Task: estimate the r2SCAN result for the (010) face of monoclinic Al4PAsSb2 [Cm, #8] (8.3 Å film).
Answer: electron affinity χ 4.14 eV

Task: estimate the LDA result for a (0001) film of Ni2Sn3 (about 12 Å thick, with Ge for the outermost Sn) (remark: doubtful).
Answer: N(E) within ~0.2 eV of E_F 0.507 states/eV per atom

Task: estimate the mBEEF result for a (001)-oriented film of RuNiSi (about 10 Å thick (on the ordered crystal's own axes)).
Answer: vacuum work function 4.83 eV

Q: What does HSE06 give for the (010) face of rhombohedral Hg2Zn3Se4Te [R3m, #160] (4.2 Å film)?
A: The ionization energy is 6.07 eV.

Task: estimate the rVV10 result for neutral lead on the tin site (PbSn) in a sheet of PbSnSe2 (36-atom cell) (remark: doubtful).
Answer: electron affinity χ 5.48 eV

Q: What does PBEsol give for monoclinic Ti4Si2CdSb5 [Cm, #8] (far pair)?
A: The N(E) within ~0.4 eV of E_F is 0.580 states/eV per atom.

Q: What does HSE06 give for neutral lithium on the germanium site (LiGe) in wurtz-stannite Li2CdGeS4 (32-atom cell, from the pure elements)?
A: The defect formation energy is 3.39 eV.

Task: estimate the HSE12s result for hexagonal ScAl2B6 [P6/mmm, #191].
Answer: N(E) within ~0.4 eV of E_F 0.137 states/eV per atom

Task: estimate the v2-sregTM result for monoclinic MnRuBi2P2 [Pm, #6].
Answer: N(E) within ~0.4 eV of E_F 0.472 states/eV per atom, spin polarization near the Fermi level -15.80 % and maximum site-projected spin moment 2.984 μ_B

Task: estimate the PBEsol result for hexagonal LaY2In6 [P6/mmm, #191].
Answer: formation energy -0.50 eV/atom

Task: estimate the vdW-DF-cx result for the (100) face of orthorhombic Ca2MgNi2 [Immm, #71] (10.3 Å film).
Answer: vacuum work function 3.15 eV

Q: What does LDA give for gallium replacing aluminum (GaAl) (3-fold site) in hexagonal Ba2Sr3Al5Sn [P-6m2, #187] (1 in 20) (remark: doubtful)?
A: The N(E) within ~0.4 eV of E_F is 0.416 states/eV per atom.